Simulation summary

With DFT-r2SCAN, we obtain for diffusion of interstitial Mg in W$_{2}$N [I4$_{1}$/amd] a magnesium Bader net charge in the minimum-energy state of 1.57 e, a magnetic moment of the magnesium atom in the minimum-energy configuration of 0 μ_B, a defect relaxation volume in the ground state of 19.7 Å³, a nearest magnesium-nitrogen separation in the lowest-energy state of 2.17 angstrom and a nearest magnesium-tungsten separation in the lowest-energy state of 2.25 angstrom.
With DFT-r2SCAN, we obtain for diffusion of interstitial Mg in W$_{2}$C [P-31m] a q$_{Bader}$(Mg) at the transition state of 1.53 e, a m_Mg at the TS of 0 μ_B, a transition-state relaxation volume of 15.8 Å³, a shortest Mg-C interatomic distance at the saddle point of 2.20 angstrom and a shortest Mg-W interatomic distance at the saddle point of 2.35 angstrom.
Calculations on substitutional Mg on the Al site at the (111) intrinsic stacking fault in AlN [F-43m] (in the q = -1 charge state) with r2SCAN (VASP) yield a magnesium Bader net charge at the nearest site to the fault plane of 1.6 e, a d$_{min}$(Mg–N) at the site closest to the fault plane of 2.017 angstrom, an off-center displacement of Mg at the site closest to the fault plane of 0.01 angstrom, a magnesium Bader net charge away from the fault (bulk-like site) of 1.6 e, a smallest magnesium–nitrogen separation well away from the fault of 2.022 angstrom and an off-site shift Δr(Mg) at a site remote from the fault of 0.01 angstrom.
Calculations on the Mg–Sc complex (Mg$_{\mathrm{Ga}}$–Sc$_{\mathrm{Ga}}$) in wurtzite GaN [P6$_{3}$mc] (charge -1, atom: Mg with 4 N at 2.03 Å, part of the defect) with DFT-r2SCAN yield a QTAIM atomic charge of Mg in the ground state of 1.62 e.
Calculations on a surface Mg atom (bonded to 5 O, and to F of the adsorbate; 0.1 Å above the adsorbate-free surface's top heavy atom; one of 2 alike) beside intact adsorbed ClF3 on bare (100) face of MgO (surface coverage 0.71 nm⁻²) with r2SCAN on r2SCAN+rVV10 geometries (remark: at best metastable, as a reacted form is lower) yield a Q$_{Bader}$ of Mg (ground state) of 1.68 e and a Bader charge of Mg with the core hole (hole charge included) of 2.30 e.
With DFT-r2SCAN, we obtain for the Mg–vacancy complex (Mg$_{\mathrm{Ga}}$–Va$_{\mathrm{As}}$) in zincblende GaAs [F-43m] (charge +2, atom: Mg with 3 As at 2.49 Å, part of the defect) a QTAIM atomic charge of Mg in the ground state of 1.50 e.
With DFT-r2SCAN, we obtain for an extra Mg atom in borosilicate glass with four B to 15 Si (charge state q = +1, lowest-energy site per supercell, averaged over supercells) (remark: the glass is a bond-switching model) a Bader charge on the Mg atom of 1.10 e and a net spin magnetization of 1 μ_B.
Calculations on a single interstitial Mg atom in a-La$_{2}$Si$_{2}$O$_{7}$ (charge state q = +2, lowest-energy site per supercell, averaged over supercells) with DFT-r2SCAN (remark: a learned potential made the glass) yield a Bader charge on the Mg atom of 1.76 e and a net spin magnetization of 0.0 μ_B.